| Crystal | Symmetry | Case | Functional | Remark | Result |
|---|---|---|---|---|---|
| polar orthorhombic HfO2 | Pca21, #29 | Ag dopant on a Hf site | r2SCAN | this charge state isn't settled | Bader charge on Ag for defect charge state q = -1 1.24 e |
| silicon nitride wet-etch step in which H2O cleaves the Si-N bond of the model cluster Si(NH2)(OH)2-NHSiH3 in aqueous solution | - | 3 additional explicit water molecules, pure water, associative mechanism | LC-ωPBE-D3(BJ)/SMD//B3LYP-D4 | this method missed its lab check; the change with temperature is unreliable; ωB97M-V's Si-N barriers are far below those from measured etch rates | log10 k (Eyring, per bond, k in s⁻¹, 80 °C, pure water) 4.9; log10 k (Eyring, per bond, k in s⁻¹, 160 °C, pure water) 4.9 |
| CaTiO3 in the perovskite structure with 6 La and 6 Al substituting for Ca and Ti, respectively, per 8 f.u. | - | one quasi-random cell, stress-free, space group Amm2 | r2SCAN+rVV10 | not checked against measurements | normalised weight w_O at the valence band edge 0.95; relative contribution of Ti orbitals to the CB edge 0.81; relative contribution of O orbitals to the CB edge 0.15 |
| Rh(111) with one top-layer Rh atom replaced by In | - | - | BEEF-vdW on rescaled rev-vdW-DF2 geometries | the same calculation in rev-vdW-DF2 missed its lab check on pure metals | substitution energy E_sub with InH3 gas minus 3/2 H2 as the In reservoir and solid Rh as the Rh reservoir -3.52 eV; seg. energy (ref. like site at depth 4.3 Å, negative favors this site) -1.35 eV |
| gas-phase ligand exchange GeCl4 + Al(N(CH3)2)3 → GeCl3N(CH3)2 + Al(N(CH3)2)2Cl | - | - | transition-state theory with Eckart tunneling on ωB97M-V//ωB97X-D3(BJ) | not checked against measurements; overstated, as the saddle lies below the reactants | log10 of the high-pressure-limit rate constant (cm³ molecule⁻¹ s⁻¹) at 100 °C -14.5; log10 of the high-pressure-limit rate constant (cm³ molecule⁻¹ s⁻¹) at 200 °C -14.7; log10 of the high-pressure-limit rate constant (cm³ molecule⁻¹ s⁻¹) at 300 °C -14.7; log10 of the high-pressure-limit rate constant (cm³ molecule⁻¹ s⁻¹) at 400 °C -14.8 |
| gaseous SnEt3Cl⁻ | - | doublet, anion of: chlorotriethyltin | ωB97X-D3(BJ) | - | zero point energy (ZPE) 5.295 eV |
| CClI⁺ formation from gas-phase CFClI (e⁻ + CFClI → CClI⁺ + F + 2e⁻) | - | - | CCSD(T)//ωB97X-D3(BJ) | not checked against measurements | thermochemical threshold at 0 K 12.76 eV |
| hydroxylated m-ZrO2(-111) surface (4.5 bridging OH/nm²) | - | tetrakis(dimethylamido)zirconium adsorbed on a full inhibitor layer of (dimethylamino)trimethylsilane (bound by SiMe3(NMe2) + H* → SiC3H9* + C2H7N; 3.0 per nm²), less one molecule per cell,, 1.33 nm² supercell | optB88-vdW//r2SCAN+rVV10 | not checked against measurements; includes a rearrangement of the surface | molecular E_ads, negative for exothermic adsorption -1.23 eV |
| O interstitial in amorphous In-Ga-O (In:Ga = 2:1) | - | at a site where it rests at charge 0 as a peroxide ion, with O bonded to In at 2.18 Å, In at 2.23 Å, In at 2.26 Å, and O bonded to In at 2.17 Å, In at 2.43 Å, In at 2.56 Å | r2SCAN | a learned potential made the glass; not checked against measurements, and a related check on crystals missed; a single hole may be bound too weakly; one site in one model | (0/−) charge transition level below the CBM 0.34 eV; (−/2−) charge transition level below the CBM 0.91 eV; (0/−) charge transition level above the VBM 1.21 eV; (−/2−) charge transition level above the VBM 0.64 eV |
| tetragonal WSi2 | I4/mmm, #139 | randomly distributed Si vacancies, 5% of Si sites, equivalent to 3.2 per 100 total lattice sites | PBEsol | - | mass density 9.91 g cm⁻³; relative volume difference from the pristine crystal with the same number of sites (uncertain by 0.5 percentage points or more) -0.7 % |
| single bromine solute atom on a substitutional site 2.2 Å below the (110) surface of niobium | - | - | r2SCAN+rVV10 on rescaled rev-vdW-DF2 geometries | the same calculation in rev-vdW-DF2 missed its lab check on pure metals | E_f(Br_Nb) vs. HBr(g) − 0.5 H2(g) and solid Nb 2.13 eV; seg. energy (ref. like site at depth 4.6 Å, negative favors this site) 0.56 eV |
| Zr(NEtMe)4 adsorbed on amorphous Si3N4 with 4.3 NH2 and 4.3 NH per nm² | - | adsorbed as the whole molecule, 0.43 per square nanometre | r2SCAN+rVV10 | one small patch, and a learned potential made the glass; the surface is metastable, as it has a lower form; a bond of the surface opens | E_def(surface) 2.65 eV; adsorbate preparation energy 1.47 eV; interaction term of the adsorption energy, with adsorbate and surface in their deformed geometries -5.86 eV; dispersion component of the adsorption energy from the nonlocal correlation functional -0.90 eV |
| ferroelectric Pca2_1 HfO2(001) film sandwiched between Ti-terminated TiN(111) electrodes under short-circuit conditions | - | monodomain film of 8 cation layers, rocksalt TiN electrodes strained to the film lattice, sharp interfaces, P relative to cubic fluorite | r2SCAN+rVV10 | not checked against measurements | P_⊥(mid-film)/P_⊥(bulk) 101 % |
| polar orthorhombic (Pca21) Hf0.5Zr0.5O2 with Al on 3.12% of the cation sites, Sc on 3.12% of the cation sites and compensating vacancies on 1.56% of the O sites | - | stress-free, one quasi-random Hf15Zr15AlScO63 cell, single domain, axis 1 the long one and 3 along the polarization as counted from fluorite | r2SCAN+rVV10 | not checked against measurements | C11 351 GPa; C22 391 GPa; C33 392 GPa; C23 129 GPa; C13 105 GPa; C12 137 GPa |
| silanol-terminated SiO2(101) in the α-cristobalite structure, α_OH = 4.9 OH/nm² (single silanols only) | - | reaction O-H* + SiMe3Cl → O-SiMe3* + HCl (first ligand exchange), 1.63 nm² surface cell | ωB97M-V//r2SCAN+rVV10 with a CCSD(T) cluster correction | r2SCAN+rVV10 missed its lab check on barriers | transition-state energy relative to the adsorbed state 1.12 eV; TS energy vs. separated reactants 0.56 eV; reverse activation energy from the adsorbed products 1.13 eV; energetic span δE, max(E_j − E_i) with state j after state i, desorption included 1.12 eV |
| amorphous gallium-zinc oxide (1:5 Ga:Zn) | - | Zn atom (bonded to 4 O; 2.49 Å from the defect) at interstitial H (charge +1; as a hydroxyl; nearest metals Zn at 2.4 Å, Zn at 2.5 Å, Zn at 2.5 Å, Zn at 2.6 Å and Zn at 2.6 Å) | LAK on r2SCAN geometries | such values missed their lab check; a learned potential made the glass | ⁶⁷Zn C_Q -21.7 MHz |
| S substituting for Si at the coincidence interface of tetragonal MoSi2(110) with β-Si3N4(0001) | - | one impurity atom per 0.53 nm², near-coincidence match of 3:1 surface cells, in-plane rotation 29.9°, misfit accommodated by straining Si3N4 3.1% and 2.8% | RPBE | not checked against measurements; an idealized interface, with no sites tried inside the Si3N4 | segregation energy at the most stable site, relative to a substitutional site in bulk MoSi2 (negative = favorable segregation) -1.98 eV |
| gas-phase silylation reaction AlH(CH3)2 + Si2H6 → Al(SiH3)(CH3)2 + SiH4 | - | - | transition-state theory with Eckart tunneling on r2SCAN-D4//ωB97X-D3(BJ) | not checked against measurements | log10 of the high-pressure-limit rate constant (cm³ molecule⁻¹ s⁻¹) at 100 °C -21.6; log10 of the high-pressure-limit rate constant (cm³ molecule⁻¹ s⁻¹) at 200 °C -20.0; log10 of the high-pressure-limit rate constant (cm³ molecule⁻¹ s⁻¹) at 300 °C -19.0; log10 of the high-pressure-limit rate constant (cm³ molecule⁻¹ s⁻¹) at 400 °C -18.3 |
| 2×1-reconstructed Ge(001), otherwise Cl-terminated | - | reaction GeH4(g) → GeH3* + H* (dissociative adsorption) at the two atoms of one dimer (bare Ge and bare Ge), 2.56 nm² surface cell | HSE06-D3(BJ)//r2SCAN+rVV10 | not checked against measurements | adsorption energy before reaction, E(adsorbed) − E(separated) -0.73 eV; energy of the product at the best site found, relative to the separated reactants -1.99 eV |
| SbH2⁻ formation through loss of neutral SiH3 in DEA to gaseous SbH2(SiH3) | - | - | r2SCAN-D4//ωB97X-D3(BJ) | not checked against measurements | thermochemical threshold at 0 K 1.03 eV |
| AlH2F(ads) on RhAl(110) with Al/Rh termination | - | - | detailed balance with unit sticking on optB88-vdW//rev-vdW-DF2 | the same calculation in rev-vdW-DF2 missed its lab check on binding energies | log10 of the rate constant for desorption in s⁻¹ at 200 °C -14.1; log10 of the rate constant for desorption in s⁻¹ at 300 °C -8.9; log10 of the rate constant for desorption in s⁻¹ at 400 °C -5.3 |
| GeCl2⁺ formation from gas-phase GeCl2I (e⁻ + GeCl2I → GeCl2⁺ + I + 2e⁻) | - | - | CCSD(T)//ωB97X-D3(BJ) | not checked against measurements | thermochemical threshold at 0 K 10.87 eV |
| gaseous GeH(NH2)⁻ | - | doublet, anion of: amidohydridogermanium | ωB97X-D3(BJ) | - | distance between the central Ge atom and a coordinating H atom 1.620 Å; d(Ge–N) 1.951 Å; H–Ge–N valence angle 93 deg |
| ferroelectric Pca21-phase ZrO2 with uncompensated V_O (1.56% of O sites) | - | shift-across path via Pbcm (O crosses the cation planes), homogeneous reversal, Zr32O63 cell, zero stress | r2SCAN | the same calculation in r2SCAN+rVV10 missed its lab check; real films switch at far lower fields | homogeneous-switching coercive field from the path's steepest slope, forward 14.1 MV/cm; intrinsic coercive field from the maximum slope of the switching path, backward 14.2 MV/cm |